Calculated properties

Calculations on the reaction Cu(dmap)2* → Cu(dmap)* + dmap* on Al-terminated θ-CuAl2(001) precovered with 16.4 H per nm² (1.83 nm² cell, dmap: 1-dimethylamino-2-propoxide) with harmonic transition-state theory on optB88-vdW//rev-vdW-DF2 (remark: the same calculation in rev-vdW-DF2 missed its lab check on clean surfaces' barriers; the surface itself rearranges; a bond is so stretched that an adsorbate may be little more than its pieces; the layer rearranges into a higher form than its reference, and a lower one may exist; an adsorbed state may be short-lived; it may split as it lands; may include a further rebuilding of the surface; may be too fast, as any rise to the separated fragments isn't counted) yield a log10 kf(200 °C) in s⁻¹ of 13.0, a log10 kf(300 °C) in s⁻¹ of 13.0 and a log10 kf(400 °C) in s⁻¹ of 13.0.
With harmonic transition-state theory on r2SCAN+rVV10//rev-vdW-DF2, we obtain for *RhF6 → *RhF5 + *F on CO*-precovered Rh(111), 7.9 CO* nm⁻² (1.01 nm² cell) (remark: the same calculation in rev-vdW-DF2 missed its lab check on clean surfaces' barriers; the energy of spin polarization is rev-vdW-DF2's; the slab's lower magnetic state isn't used; may be too fast, as any rise to the separated fragments isn't counted) a log10 kf(200 °C) in s⁻¹ of 6.2, a log10 kf(300 °C) in s⁻¹ of 7.4 and a log10 kf(400 °C) in s⁻¹ of 8.3.
With harmonic transition-state theory on r2SCAN+rVV10//rev-vdW-DF2, we obtain for the reaction Hf(NH2)CpCl3* + H* → Hf(NH2)CpCl2* + HCl* on Hf/N-terminated HfN(100) (remark: the same calculation in rev-vdW-DF2 missed its lab check on barriers; a reactant or product has no intact minimum) a log10 of the forward rate constant in site⁻¹ s⁻¹ at 200 °C and unit coverages of -25.4, a log10 of the forward rate constant in site⁻¹ s⁻¹ at 300 °C and unit coverages of -18.7 and a log10 of the forward rate constant in site⁻¹ s⁻¹ at 400 °C and unit coverages of -13.9.
Calculations on the reaction Co(acac)2* → Co(CH3C(O)CHC(CH2)O)(acac)* + H* on Al/Co-terminated CoAl(110) (acac: acetylacetonate) with harmonic transition-state theory on r2SCAN+rVV10//rev-vdW-DF2 (remark: the same calculation in rev-vdW-DF2 missed its lab check on barriers; the energy of spin polarization is rev-vdW-DF2's; the program warned about an electronic state; may be bound too weakly, as this method favours another spin; the slab's lower magnetic state isn't used) yield a log10 kf(200 °C) in s⁻¹ of 8.7, a log10 kf(300 °C) in s⁻¹ of 9.4 and a log10 kf(400 °C) in s⁻¹ of 10.0.